Calculated properties

LAK on r2SCAN geometries gives an O atom (bonded to 3 In and 1 Zn; 2.95 Å from the defect) at an O vacancy (charge +2; the missing O was bonded to 4 In; nearest metals In at 2.3 Å, In at 2.4 Å, In at 2.5 Å, In at 2.6 Å and Ga at 3.5 Å) in a-InGaZnO (In:Ga:Zn = 3:1:2) (remark: such values missed their lab check; a learned potential made the glass) a ¹⁷O QCC (C_Q) of 2.64 MHz.
r2SCAN+rVV10//rev-vdW-DF2 predicts that the loss of one H atom from adsorbed Ir(CH₂CHCH₂)(CO)₃ to the Ir(211) surface, leaving Ir(CH₂CHCH)(CO)₃* and H*, at a CO precoverage of 7.7 per nm² (1.82 nm² cell) (remark: the same calculation in rev-vdW-DF2 missed its lab check on clean surfaces' barriers; an adsorbed state may be short-lived; it may split as it lands; only an estimate, as no saddle converged) has an ETS − EIS, with the adsorbed reactant as initial state of 1.16 eV.
ωB97M(2) with measured sublimation enthalpies predicts that the reaction Ru(C6H6)(tmm)(g) + 4 CH3CH(CH3)OH(g) → Ru(s) + 4 CH3C(CH2)OH(g) + 5 C2H4(g) (tmm: trimethylenemethane) (remark: the same calculation in ωB97M-V missed its lab check) has a 298 K reaction enthalpy of 4.74 eV.
r2SCAN gives BAs (F-43m) with Sn on 3.12% of the B sites (1.1×10²¹ cm⁻³) (periodic array of neutral dopants, at the undoped r2SCAN lattice, site symmetry -43m) (remark: not checked against measurements) a mean bond distance between the tin atom and its first neighbours of 2.426 Å, a deviation of the tin position from the ideal site of 0.00 Å and an average bond length of the replaced host atom before doping of 2.072 Å.